DFT results

AlCo2Mn in P4/mmm, neutral Al vacancy defect (VAl), 32-atom cell | PBEsol+DMFT | maximum PM-phase persistent d-shell moment 3.275 μ_B | maximum equal-time d-shell moment 3.491 μ_B